Computed values

Q: What does PET-OMat-S (machine-learned potential) give for trigonal TiTaNbC3 (space group P-3m1) (P-3m1-ordered, unlike-pair fraction 33%)?
A: The bulk modulus is 279 GPa.

Q: What does PBE+U give for monoclinic K2VCrF8 (space group P2/c)?
A: The largest spin moment on one atom is 2.910 μB.